Computed values

| compound | symmetry | functional | result |
|---|---|---|---|
| FePt6Zn | P4/mmm | r2SCAN | Fe 3d PDOS at E_F (states/eV/Fe atom) 0.45; Pt 5d PDOS at E_F (states/eV/Pt atom) 0.79; Zn 3d PDOS at E_F (states/eV/Zn atom) 0.012 |
| CaMg9Ag3 | C2/m | r2SCAN | Ca 3d PDOS at E_F (states/eV/Ca atom) 1.13; Ag 4d PDOS at E_F (states/eV/Ag atom) 0.036 |
| Cr2GeTe6 | P-31m | r²SCAN+rVV10 | Cr 3d PDOS at E_F (states/eV/Cr atom) 0.22; Ge 4s PDOS at E_F (states/eV/Ge atom) 0.10; Ge 4p PDOS at E_F (states/eV/Ge atom) 0.15; Te 5s PDOS at E_F (states/eV/Te atom) 0.014; Te 5p PDOS at E_F (states/eV/Te atom) 0.55 |
| Cu3ScTe4 | P-43m | r²SCAN+rVV10 | Cu 3d PDOS at E_F (states/eV/Cu atom) 0.53; Sc 3d PDOS at E_F (states/eV/Sc atom) 0.75; Te 5s PDOS at E_F (states/eV/Te atom) 0.011; Te 5p PDOS at E_F (states/eV/Te atom) 1.11 |
| Mn5Pd4Pt | Pmmm | r2SCAN | Mn 3d PDOS at E_F (states/eV/Mn atom) 0.050; Pd 4d PDOS at E_F (states/eV/Pd atom) 0.027; Pt 5d PDOS at E_F (states/eV/Pt atom) 0.035 |
| Sr2Cu3Ga2 | C2/m | r2SCAN | Sr 4d PDOS at E_F (states/eV/Sr atom) 0.64; Cu 3d PDOS at E_F (states/eV/Cu atom) 0.12; Ga 4s PDOS at E_F (states/eV/Ga atom) 0.024; Ga 4p PDOS at E_F (states/eV/Ga atom) 0.68 |
| La5Sn2Sb | I4/mcm | r2SCAN | La 5d PDOS at E_F (states/eV/La atom) 0.86; La 4f PDOS at E_F (states/eV/La atom) 0.069; Sn 5s PDOS at E_F (states/eV/Sn atom) 0.010; Sn 5p PDOS at E_F (states/eV/Sn atom) 0.17; Sb 5s PDOS at E_F (states/eV/Sb atom) 0.009; Sb 5p PDOS at E_F (states/eV/Sb atom) 0.066 |
| ordered Y2Mg0.5Zn0.5Al | R-3m | r2SCAN | Y 4d PDOS at E_F (states/eV/Y atom) 0.93; Zn 3d PDOS at E_F (states/eV/Zn atom) 0.016; Al 3p PDOS at E_F (states/eV/Al atom) 0.083 |
| ordered ZnGa1.5Al0.5 | Cmmm | r2SCAN | Zn 3d PDOS at E_F (states/eV/Zn atom) 0.013; Ga 4s PDOS at E_F (states/eV/Ga atom) 0.14; Ga 4p PDOS at E_F (states/eV/Ga atom) 0.29; Al 3p PDOS at E_F (states/eV/Al atom) 0.38 |
| Ca6Bi3O | Cmc2_1 | r²SCAN+rVV10 | Ca 3d PDOS at E_F (states/eV/Ca atom) 0.30; Bi 6s PDOS at E_F (states/eV/Bi atom) 0.022; Bi 6p PDOS at E_F (states/eV/Bi atom) 0.071; O 2p PDOS at E_F (states/eV/O atom) 0.022 |
| BiInS2 | R-3m | r²SCAN+rVV10 | Bi 6s PDOS at E_F (states/eV/Bi atom) 0.014; Bi 6p PDOS at E_F (states/eV/Bi atom) 0.45; In 5s PDOS at E_F (states/eV/In atom) 0.010; In 5p PDOS at E_F (states/eV/In atom) 0.006; S 3p PDOS at E_F (states/eV/S atom) 0.017 |
| La5Rh2Bi | I4/mcm | r2SCAN | La 5d PDOS at E_F (states/eV/La atom) 0.81; La 4f PDOS at E_F (states/eV/La atom) 0.079; Rh 4d PDOS at E_F (states/eV/Rh atom) 0.22; Bi 6s PDOS at E_F (states/eV/Bi atom) 0.028; Bi 6p PDOS at E_F (states/eV/Bi atom) 0.14 |
| NbFePd14 | P4/mmm | r2SCAN | Nb 4d PDOS at E_F (states/eV/Nb atom) 0.75; Fe 3d PDOS at E_F (states/eV/Fe atom) 0.68; Pd 4d PDOS at E_F (states/eV/Pd atom) 0.74 |
| Ra2AgO3 | Immm | r2SCAN | Ag 4d PDOS at E_F (states/eV/Ag atom) 0.20; Ra 6d PDOS at E_F (states/eV/Ra atom) 0.009; O 2p PDOS at E_F (states/eV/O atom) 0.12 |
| SrCu6Sb4 | P-6 | r2SCAN | Sr 4d PDOS at E_F (states/eV/Sr atom) 0.32; Cu 3d PDOS at E_F (states/eV/Cu atom) 0.13; Sb 5s PDOS at E_F (states/eV/Sb atom) 0.067; Sb 5p PDOS at E_F (states/eV/Sb atom) 0.54 |
| Y6InGe2Te3 | C2/m | r²SCAN+rVV10 | Y 4d PDOS at E_F (states/eV/Y atom) 0.36; In 5s PDOS at E_F (states/eV/In atom) 0.004; In 5p PDOS at E_F (states/eV/In atom) 0.90; Ge 4s PDOS at E_F (states/eV/Ge atom) 0.003; Ge 4p PDOS at E_F (states/eV/Ge atom) 0.21; Te 5s PDOS at E_F (states/eV/Te atom) 0.004 |